Calculated properties

* Ru atom dissolved interstitially in amorphous Zr₄₁Si₁₁N₄₈, relaxed from the largest voids, mean over sites: r2SCAN (remark: not checked against measurements; a learned potential made the glass) E_sol vs. bulk Ru 0.42 eV
* amorphous form of InGaZnO₄, O atom (bonded to 1 In and 3 Zn; to 1 In and 2 Zn without the defect; 3.10 Å from the defect) at an O vacancy (charge +2; the missing O was bonded to 1 In and 2 Ga; nearest metals In at 2.1 Å, Ga at 2.6 Å, Ga at 2.7 Å, Ga at 2.8 Å and Zn at 3.0 Å): HSE06 on r²SCAN geometries (remark: such values missed their lab check; a learned potential made the glass; includes a lasting rearrangement of the glass) C_Q(¹⁷O) -4.06 MHz
* aqueous cleavage of the Si-O bond of Si(OH)2-O in the ring Si(OH)2O(Si(OH)2O)2 (a cluster model of strained SiO2) by acid hydrolysis with H3O⁺, 3 further explicit waters, etchant at 1 mol/L, associative path: LC-ωPBE-D3(BJ)/SMD//B3LYP-D4 (remark: this method missed its lab check; the change with temperature is unreliable; probably too high, as the hydronium must stay beside the bond) base-10 logarithm of the per-bond Eyring rate in s⁻¹ at 80 °C and an etchant concentration of 1 mol L⁻¹ -2.9, base-10 logarithm of the per-bond Eyring rate in s⁻¹ at 160 °C and an etchant concentration of 1 mol L⁻¹ -2.0
* amorphous WO3 with 4.1 OH per nm² (a model of tungsten's native oxide), reaction O-H* + HfCp(OMe)3 → O-Hf(C5H5)(OMe)2* + MeOH (HfCp(OMe)3 = (cyclopentadienyl)trimethoxohafnium), 1.46 nm² cell: HSE06-D3(BJ)//r²SCAN+rVV10 (remark: not checked against measurements; one patch of a glass that a learned potential made) energy of the adsorbed products relative to the separated reactants -1.84 eV, reaction energy including product desorption, relative to the separated reactants -1.69 eV, reaction energy for desorption of the gaseous product 0.16 eV
* non-crystalline In–Ga–Zn oxide with [In]:[Ga]:[Zn] = 3:1:2, Zn atom (bonded to 4 O; 3.55 Å from the defect) at an O vacancy (charge +2; the missing O was bonded to 3 In; nearest metals In at 2.1 Å, In at 2.2 Å, In at 2.6 Å, In at 2.7 Å and Zn at 3.6 Å): r2SCAN (remark: not checked against measurements; a learned potential made the glass; without the cell's charged background, about 0.2 eV higher per unit of positive charge; with the core hole its sign may differ) Zn 1s BE shift (initial state only) vs. mean Zn BE of the defect-free film 0.58 eV, initial-state zinc 1s core-electron binding energy minus that of the same atom without the defect -0.09 eV
* gas-phase dissociative ionization e⁻ + Al(allyl)2 → Al(allyl)⁺ (rearranged) + allyl + 2 e⁻: B2GP-PLYP-D3(BJ)//ωB97X-D3(BJ) (remark: not checked against measurements) thermochemical reaction threshold ΔE(0 K) 8.68 eV
* reaction Hacac* → acac* + H* on Ni/Si-terminated NiSi(111), Hacac: acetylacetone (enol), acac: acetylacetonate: optB88-vdW//rev-vdW-DF2 (remark: not checked against measurements) surface reaction energy ΔE, each adsorbate in its own cell -1.21 eV
* adlayer of acac on Rh(211), 1.78 nm² cell, acac: acetylacetonate: optB88-vdW//rev-vdW-DF2 (remark: not checked against measurements; a forced packing, past saturation) average formation energy per adsorbate at a coverage of 4.5 nm⁻², relative to gas-phase CH₄, H₂O and H₂ 4.69 eV